Q: What does r²SCAN+U give for NiO<sub>6</sub>Os<sub>2</sub> (P4<sub>2</sub>/mnm) (remark: the magnetic order is undecided)?
A: The lead of parallel spins over the best other order is -43 meV per magnetic atom.

Task: estimate the r²SCAN result for GaMn<sub>2</sub>SiTh (I4mm).
Answer: lead of parallel spins over the best other order -86 meV per magnetic atom

Task: estimate the r²SCAN+U result for Fe<sub>2</sub>O<sub>5</sub>V (C2/c).
Answer: lead of parallel spins over the best other order -71.3 meV per magnetic atom

Task: estimate the r²SCAN+U result for Cu<sub>4</sub>O<sub>4</sub>V (P2<sub>1</sub>/m).
Answer: lead of parallel spins over the best other order -75 meV per magnetic atom

Q: What does r²SCAN+U give for Cu<sub>3</sub>O<sub>5</sub>Sn (P2<sub>1</sub>2<sub>1</sub>2<sub>1</sub>)?
A: The lead of parallel spins over the best other order is -9 meV per magnetic atom.

Task: estimate the r²SCAN result for CoGeY (P4/nmm).
Answer: lead of parallel spins over the best other order -39 meV per magnetic atom

Q: What does r²SCAN give for Ag<sub>5</sub>F<sub>14</sub>Fe<sub>3</sub> (R-3m) (remark: the magnetic order is undecided)?
A: The lead of parallel spins over the best other order is -75 meV per magnetic atom.

Q: What does r²SCAN+rVV10 give for AsCuFeI (P2<sub>1</sub>/c)?
A: The lead of parallel spins over the best other order is -117 meV per magnetic atom.

Q: What does r²SCAN give for Ga<sub>2</sub>O<sub>6</sub>Ru (P4<sub>2</sub>/mnm) (remark: the magnetic order is undecided)?
A: The lead of parallel spins over the best other order is 1.1 meV per magnetic atom.

Task: estimate the r²SCAN+rVV10 result for NbPd<sub>2</sub>Se<sub>5</sub>Y (Pmm2).
Answer: lead of parallel spins over the best other order -5 meV per magnetic atom

Task: estimate the r²SCAN result for Ag<sub>4</sub>O<sub>5</sub>Ru (P-1).
Answer: lead of parallel spins over the best other order -43 meV per magnetic atom

Task: estimate the r²SCAN result for Co3MoN4 (P-43m).
Answer: lead of parallel spins over the best other order -119 meV per magnetic atom

Q: What does r²SCAN give for ZrNb3Fe8 (P-4m2)?
A: The lead of parallel spins over the best other order is 48 meV per magnetic atom.

Task: estimate the r²SCAN result for Gd<sub>3</sub>O<sub>23</sub>Y<sub>13</sub> (P1) (remark: the magnetic order is undecided).
Answer: lead of parallel spins over the best other order -24 meV per magnetic atom

Q: What does r²SCAN give for CuGaMn<sub>2</sub> (P4/mmm)?
A: The lead of parallel spins over the best other order is -18 meV per magnetic atom.

Q: What does r²SCAN give for InRuO3 (Pnma)?
A: The lead of parallel spins over the best other order is 20 meV per magnetic atom.

Q: What does r²SCAN give for Al<sub>2</sub>CoFe (Imma)?
A: The lead of parallel spins over the best other order is -24 meV per magnetic atom.

Q: What does r²SCAN give for Sr2RuNbO6 (I4122) (remark: the magnetic order is undecided)?
A: The lead of parallel spins over the best other order is 2 meV per magnetic atom.

Task: estimate the r²SCAN result for CoN<sub>5</sub>Ti<sub>2</sub>Y<sub>2</sub> (Cmcm).
Answer: lead of parallel spins over the best other order -14 meV per magnetic atom

Q: What does r²SCAN give for BaIr<sub>2</sub>O<sub>5</sub> (Imma)?
A: The lead of parallel spins over the best other order is 7 meV per magnetic atom.

Task: estimate the r²SCAN+U result for CuFeLu<sub>2</sub>O<sub>5</sub> (P-6m2).
Answer: lead of parallel spins over the best other order -178 meV per magnetic atom

Task: estimate the r²SCAN+U+rVV10 result for FeZrF7 (P-1).
Answer: lead of parallel spins over the best other order -2 meV per magnetic atom

Task: estimate the r²SCAN result for V4CuGa3 (P-4m2).
Answer: lead of parallel spins over the best other order -82 meV per magnetic atom

Task: estimate the r²SCAN result for CrGa<sub>3</sub>N<sub>2</sub>Nb<sub>6</sub> (R32).
Answer: lead of parallel spins over the best other order -29 meV per magnetic atom

Q: What does r²SCAN give for epsilon-Fe<sub>2</sub>N (remark: the magnetic order is undecided)?
A: The lead of parallel spins over the best other order is -15 meV per magnetic atom.

Q: What does r²SCAN+U give for FeHNiO<sub>6</sub>Te (P2<sub>1</sub>)?
A: The lead of parallel spins over the best other order is -49 meV per magnetic atom.

Q: What does r²SCAN+U give for CuO<sub>2</sub>Sr (P6/mmm) (remark: the magnetic order is undecided)?
A: The lead of parallel spins over the best other order is -99 meV per magnetic atom.

Task: estimate the r²SCAN+rVV10 result for Fe2Se3 (Pmmn).
Answer: lead of parallel spins over the best other order -411.1 meV per magnetic atom

Task: estimate the r²SCAN+U result for Mo<sub>19</sub>O<sub>49</sub> (P1) (remark: the magnetic order is undecided).
Answer: lead of parallel spins over the best other order -15 meV per magnetic atom

Q: What does r²SCAN+rVV10 give for PtS<sub>6</sub>SbV (P312)?
A: The lead of parallel spins over the best other order is -39 meV per magnetic atom.

Task: estimate the r²SCAN result for CuO<sub>20</sub>V<sub>8</sub> (Amm2) (remark: the magnetic order is undecided).
Answer: lead of parallel spins over the best other order 1 meV per magnetic atom

Q: What does r²SCAN+U give for FeF4 (Fdd2)?
A: The lead of parallel spins over the best other order is -10 meV per magnetic atom.